Formula & System & Theory & Remark & Result \\
\hline
the gas-phase protolysis SiHCl3 + HCOOH → SiHCl2OCHO + HCl & - & ωB97M-V//ωB97X-D3(BJ) & this method missed its lab check on activation energies & enthalpic barrier at 298 K from infinitely separated reactants along the singlet reaction path 61.3 kJ mol⁻¹ \\
monoclinic (P21/c) ZrO₂ with Al on 6.25% and Sc on 6.25% of cation sites and compensating vacancies on 3.12% of O sites & stress-free, one quasi-random Zr28Al2Sc2O62 cell & r²SCAN+rVV10 & - & Q_Bader(Al), mean 2.59 e; Q_Bader(Zr), mean 2.67 e; Q_Bader(Sc), mean 2.13 e; Q_Bader(O), mean -1.36 e \\
a-C:H network whose H atomic fraction is 36% (represented by C₉₆H₅₄) & one He atom, at one cell's bottleneck, in a ring of 21 C atoms, centred 1.48 Å from the nearest atom of the undisturbed glass, closest contact He to H 1.77 Å & rev-vdW-DF2 on r²SCAN+rVV10 geometries & not checked against measurements; the glass is a bond-switching model & percolation barrier for permeation through the glass, measured from the free gas 0.51 eV; overall diffusion barrier along the optimal minimum-energy path (MEP) through the glass, referenced to the lowest-energy site 0.58 eV \\
α-cristobalite SiO2(101) with 4.9 single silanols per nm² & C atom (in C2H5Cl3Ta; bonded to 3 H and C) of the adsorbed product of the step O-TaCl4* + BEt3 → O-TaEtCl3* + BEt2Cl (earlier: TaCl5 binds at O-H and loses Cl as HCl), coverage 0.61 per nm² & HSE06 ΔSCF on r²SCAN+rVV10 geometries & not checked against measurements; the product may have lower forms & core-level C 1s binding-energy shift (relative to C bonded to 3 H and C in gaseous BEt3) 0.05 eV \\
initially bare monoclinic HfO2(-111), after adsorbing 1.5 HCl per nm² & removal of one surface atom as H2O(g), 1.31 nm² cell & r²SCAN+rVV10 & not checked against measurements; an upper bound & minimum removal energy over the sites sampled, any ligands coming from the surface 2.78 eV \\
ZrF₄ (β polymorph), (1̄11) surface & reaction Zr* + 4 F* + 2 HCl(g) → Zr vacancy + ZrF2Cl2(g) + 2 HF(g) at a top Zr atom (originally bonded to 6 F), 1.80 nm² cell & r²SCAN+rVV10 & this method missed its lab check on which materials etch & ΔE_overall per atom removed 3.14 eV \\
SiH₂F₂_ads → SiH₂F_ads + F_ads on silicon-terminated tetragonal MoSi₂(112) & - & RPBE//rev-vdW-DF2 & - & activation energy from the adsorbed reactant 0.98 eV; transition-state energy relative to the gas-phase reactant 1.07 eV \\
W segregated at the fcc Ir Σ5 (210)[001] symmetric tilt GB & substituting for Ir, 6.05 solute atoms per nm² & r2SCAN meta-GGA & - & nearest-neighbor W-Ir distance (shortest) 2.59 Å; Bader charge of the W solute 1.34 e; extra boundary-normal displacement of the grains compared with the clean boundary (positive = expansion) 0.03 Å \\